Simulation summary

- reaction Sc(CH3C(O)CHC(CH2)O)(acac)* → Sc(acac)* + CH3C(O)CHC(CH2)O* on Sc/Si-terminated ScSi(010) (axes c < a < b), acac: acetylacetonate: harmonic transition-state theory on rev-vdW-DF2 (remark: this method missed its lab check on barriers; only an estimate, as no saddle converged) decadic logarithm of the forward rate coefficient in s⁻¹ at 200 °C -10.4, decadic logarithm of the forward rate coefficient in s⁻¹ at 300 °C -6.4, decadic logarithm of the forward rate coefficient in s⁻¹ at 400 °C -3.6, lg(k$_{rev}$/s⁻¹) at 300 °C, site-normalised, unit coverages 8.3
- gaseous Si(nPr)(OMe)3, name: trimethoxy(propyl)silane: binary-encounter-Bethe (BEB) theory on G0W0 levels//ωB97X-D3(BJ) (remark: this method missed its lab check) peak total electron-impact ionisation cross-section 26.0 Å²
- threefold-coordinated As bonded to two N and one O, in place of a Si dangling bond, near the Si$_4$O$_5$N$_2$/Si(001) interface, d$_{int}$ = 1.9 Å (in a-Si$_4$O$_5$N$_2$, from interface #1): HSE (remark: one site in one model; this method missed its lab check) 75As isotropic hyperfine interaction at the main spin-bearing atom, charge state -1 287.4 MHz
- In-Ga-Zn oxide (amorphous, 3:2:1 metal atomic ratio), In atom (bonded to 5 O; 3.83 Å from the defect) at an O vacancy holding one H (charge -1; as H on metal; the missing O was bonded to 1 In, 1 Ga and 2 Zn; nearest metals Ga at 1.8 Å, Zn at 2.1 Å, In at 2.4 Å, Zn at 2.7 Å and Ga at 3.2 Å): HSE06 on r2SCAN geometries (remark: such values missed their lab check, which had only other elements; a learned potential made the glass; it may ionize in a larger cell; metals trap two of the electrons, and in HSE06 such forms are almost never as stable as charge +1; the sign means little, as η is near 1) quadrupole coupling constant C_Q of ¹¹⁵In 281 MHz
- hydroxylated α-cristobalite SiO$_2$(101) with 4.9 single silanols per nm², etch step (*NH)3SiF + HF(g) + HF(g) → (*NH)2SiF2 + *NH2 + HF(g) (HF breaking the Si-N back bond, with a second HF as the proton's relay; NH in place of three of the site's O neighbours), surface area of 1.63 nm² per cell: ωB97M-V//r2SCAN+rVV10 with a CCSD(T) cluster correction (remark: r2SCAN+rVV10 missed its lab check on barriers; a higher saddle may lie on the way; the saddle covers only a later part of the step; the saddle covers only part of the step) reverse activation energy from the adsorbed products 0.46 eV
- ordered Hf$_{0.5}$Zr$_{0.5}$O$_2$ in Pc, complex formed by lanthanum at the zirconium position and aluminum at the zirconium position, polar orthorhombic phase, alternating Hf/Zr (001) layers, charge state -2: r²SCAN (remark: such values missed their lab check) initial-state ΔBE(O 1s) vs. defect-free crystal (single atom at r = 3.4 Å from defect center) -0.47 eV, initial-state O 1s core-level binding-energy shift relative to the perfect crystal (single atom 3.5 Å from the defect center, lower value of the 2 inequivalent sites at that distance) -1.06 eV, initial-state O 1s core-level binding energy shift relative to the pristine crystal for an atom 3.5 Å from the defect center (higher value of 2 inequivalent site types at that distance) -0.31 eV, initial-state ΔBE(O 1s) vs. defect-free crystal (single atom at r = 3.8 Å from defect center) -0.19 eV, initial-state O 1s core-level binding-energy shift relative to the perfect crystal (single atom 4.0 Å from the defect center, lower value of the 2 inequivalent sites at that distance) -0.58 eV, initial-state O 1s core-level binding energy shift relative to the pristine crystal for an atom 4.0 Å from the defect center (higher value of 2 inequivalent site types at that distance) -0.49 eV
- F/Ge(110) at a coverage of one F on every top-layer Ge atom, etch step (*Ge)(*GeF)GeF2 + HCl(g) → (*Ge)GeClF2 + *GeHF (HCl breaking the Ge-Ge chain bond; once the site has reacted with 1 F2), simulation cell of 1.36 nm²: RPBE//r2SCAN+rVV10 (remark: not checked against measurements) energy of adsorption before reaction (negative = favourable) 0.03 eV, reaction energy from separated reactants to product 0.63 eV, ΔE$_r$ for the best of the sites examined (separated reactants to product) 0.59 eV
- gas-phase dissociative electron attachment e⁻ + MnCp(CO)(NH3) → Mn(CO)(NH3)⁻ + Cp: r2SCAN-D4//ωB97X-D3(BJ) (remark: not checked against measurements; a ground state's spin is unsure) thermochemical threshold at 0 K 3.23 eV
- baddeleyite (ZrO$_2$), complex formed by yttrium at the zirconium position and tantalum at the zirconium position, charge -1, spin 1/2, about C1 symmetry, nucleus: Ta with 7 O at 2.01 to 2.24 Å, part of the defect and with the most spin: HSE N↑ − N↓ in the atom's Voronoi cell 0.651 electrons, net s-electron spin within the atom's projector augmented-wave sphere 0.077 electrons, atomic p spin population ρ$_p$ (PAW sphere) 0.001 electrons, integrated d spin density inside the atomic PAW sphere 0.646 electrons, f-projected spin magnetization within the atom's PAW sphere 0.001 electrons
- gaseous InCl2(NSi2H6), name: dichloro(disilylamido)indium: binary-encounter-Bethe (BEB) theory on Hartree-Fock orbitals with an ωB97M-V threshold (remark: this method missed its lab check) peak total electron-impact ionisation cross-section 18.9 Å²
- m-HfO$_2$, complex formed by tungsten at the hafnium position and lutetium at the hafnium position, ground-state configuration in each charge state: HSE (remark: the supercell may bias an open shell's anisotropy; not checked against measurements) lowest diagonal component of the elastic dipole tensor in its principal axes, for charge state -1 and a Fermi level at the valence band edge (positive if it swells the crystal) 0.1 eV, intermediate principal double-force moment of the defect (elastic dipole, positive = expansive), charge -1, Fermi level at the top of the valence band 2.3 eV, most positive principal value of the elastic dipole tensor for charge state -1, Fermi level pinned at the VBM (positive for an expansive defect) 6.9 eV
- trigonal V$_2$N in P-31m, $\mathrm{C_{i}}$ migration, on the way C takes a site of N and pushes that atom out, at the highest saddle for diffusion in three dimensions, C next to 6 V: r²SCAN lower vibrational energy ħω of C perpendicular to the migration path (host atoms fixed) 59 meV, higher vibrational energy ħω of C perpendicular to the migration path (host atoms fixed) 124 meV
- bare RuAl(110), Cl atom (bonded to Nb, and to Ru of the surface; one of 4 alike) of intact adsorbed NbCl5, coverage 1.00 per nm²: r2SCAN ΔSCF on r2SCAN+rVV10 geometries (remark: not checked against measurements; at best metastable, as a reacted form is lower) ΔE$_B$(Cl 2p3/2) + Φ(adsorbate-free surface), relative to the average over 5 Cl bonded to Nb in gaseous NbCl$_5$ -2.55 eV, initial-state part of the Cl 2p3/2 shift (relative to Cl bonded to Nb in gaseous NbCl5, a mean over 5 such atoms, after adding the adsorbate-free surface's work function) -0.21 eV, final-state (screening) part of the Cl 2p3/2 shift (relative to Cl bonded to Nb in gaseous NbCl5, a mean over 5 such atoms, after adding the adsorbate-free surface's work function) -2.34 eV
- GaN, lead at the gallium position, charge -1, atom: Ga with 4 N at 1.89 to 1.97 Å, 3.3 Å from the defect: HSE06 ΔSCF on r2SCAN geometries (remark: such values missed their lab check, which had only other elements) binding-energy shift of the Ga 2p photoemission peak from its position in the defect-free material -0.51 eV
- elementary step H$_2$* → 2H* on Ir(211) in the presence of 1.8 CH$_2$CHCH$_2$* per nm², in-plane cell area 1.09 nm²: harmonic transition-state theory on RPBE//rev-vdW-DF2 (remark: it may split as it lands; the saddle is mainly another motion than the bond's breaking) decadic logarithm of the forward rate coefficient in s⁻¹ at 200 °C 8.3, decadic logarithm of the forward rate coefficient in s⁻¹ at 300 °C 8.9, decadic logarithm of the forward rate coefficient in s⁻¹ at 400 °C 9.3
- Ca-doped polar orthorhombic HfO$_2$ (Pca2₁) with Ca on 6.25% of cation sites and charge-compensating vacancies on 3.12% of O sites, in-plane cell vectors of the polar phase's (111) plane scaled by -2% biaxial strain, own orientation of lowest energy, one special quasi-random Hf$_{30}$Ca$_2$O$_{62}$ cell: HSE06 on r2SCAN+rVV10 geometries (remark: not checked against measurements) energy referenced to the polar Pca21 film 0.0 meV per formula unit